Computed values

According to r²SCAN+rVV10, the reaction Hf(NMe2)4 → C8H23HfN4* + H* (by C-H scission; Hf(NMe2)4 = tetrakis(dimethylamido)hafnium) at a full inhibitor layer of phenol (bound by phenol → C6H5O* + ½ H2; 2.5 per nm²) on Ru(0001) (clean surface) (1.57 nm² of surface per supercell) has a Bader net atomic charge of the reacting Ru at the saddle point of 0.02 e, a Bader net atomic charge of the reacting C at the saddle point of 0.58 e and a Bader net atomic charge of the reacting H at the saddle point of -0.14 e.